Simulation summary

We ran transition-state theory on optB88-vdW//r2SCAN+rVV10 (no better than guessing on published processes) on the initial uptake of SiH4 with no inhibitor on Si(100) (bare, buckled dimers, p(2×2)) vs. SiO2 (amorphous, 4.1 OH nm⁻²) (gas-phase precursor at a pressure of 10 Pa) (remark: r2SCAN+rVV10 missed its lab check on sticking probabilities; first steps on ideal surfaces, not a film's selectivity; one patch of a glass that a learned potential made; the slab has a lower form; this approach missed its lab check on selectivity) and found that its log10[r_uptake(bare Si)/r_uptake(SiO2)] at 400 °C is 8.6 and its log10[r_uptake(bare Si)/r_uptake(SiO2)] at 500 °C is 7.5.